Simulation summary

DFT (PBEsol) run on Ag7Cu3 (P4/mmm), (101) surface, 8.5 Å film finished: γ_surf = 1.37 J/m2
hybrid DFT (HSE06) run on orthorhombic CdHg₄SeTe₄(1 0 0) surface (Imm2, #44), thickness t = 9.1 Å (remark: doubtful: it includes the strain energy of another functional's geometry) finished: γ_surf = 0.14 J/m2
r2SCAN+rVV10 run on LiCrSe2 (P-3m1), (10-10) surface, 9.5 Å film finished: γ_surf = 0.89 J/m2
HSEsol run on orthorhombic NiTi(1 0 0) surface (Pnma, #62), thickness t = 10.2 Å (remark: doubtful: it includes the strain energy of another functional's geometry) finished: γ_surf = 2.52 J/m2
PET-OMAD-S (machine-learned potential) run on tetragonal ScHf₄Zn₅(1 1 0) surface (P4/mmm, #123), thickness t = 9.2 Å finished: γ_surf = 1.78 J/m2
rMS-RPBEl run on cubic LiZrRhPb(1 1 0) surface (F-43m, #216), thickness t = 6.9 Å (remark: doubtful: it includes the strain energy of another functional's geometry) finished: γ_surf = 1.44 J/m2
DFT (PBEsol) run on Ca4Se3 (R-3m), (10-11) surface, 3.5 Å film finished: γ_surf = 0.68 J/m2
SevenNet-l3i5 (machine-learned potential) run on monoclinic Au₆Ag₂In(1 0 0) surface (C2/m, #12), thickness t = 8.7 Å finished: γ_surf = 0.83 J/m2